Simulation summary

r2SCAN+rVV10 run on Na15SrO(CN2)7(OH) (space group Cm, monoclinic) finished: net magnetic moment = 0.00 μB/atom
r²SCAN run on CsScTe2 (space group R-3m), (10-14) surface finished: surface energy = 0.21 J/m2